We ran r2SCAN on La₃Ag₁₁ (space group Immm, #71) and found that its (ρλ)_max (worst transport axis) is 26.3 ×10⁻¹⁶ Ω m².

We ran r2SCAN on FeNi7Rh2 (space group P-1) and found that its (ρλ)_max (worst transport axis) is 11.7 ×10⁻¹⁶ Ω m² and its current spin polarisation P is 43 %.

When Ag₂Au₉Sn (space group P4/mmm, #123) is calculated with r2SCAN, the (ρλ)_max (worst transport axis) is 12.0 ×10⁻¹⁶ Ω m².

When SrCa₂InO (space group P4/mmm, #123) is calculated with r²SCAN+rVV10, the (ρλ)_max (worst transport axis) is 98.9 ×10⁻¹⁶ Ω m².

When HfCoRhCu (space group Pmmm, #47) is calculated with r2SCAN, the (ρλ)_max (worst transport axis) is 35.0 ×10⁻¹⁶ Ω m² and the current spin polarisation P is -38 %.

We ran r2SCAN on BaCu₅AuP₂ (space group P4/mmm, #123) and found that its (ρλ)_max (worst transport axis) is 27.6 ×10⁻¹⁶ Ω m².

When Y₃IrAg₂ (space group Cmmm, #65) is calculated with r2SCAN, the (ρλ)_max (worst transport axis) is 16.9 ×10⁻¹⁶ Ω m².

When Rb₂Mo₉S₁₁ (space group R3̄c, #167) is calculated with r2SCAN, the (ρλ)_max (worst transport axis) is 60.2 ×10⁻¹⁶ Ω m².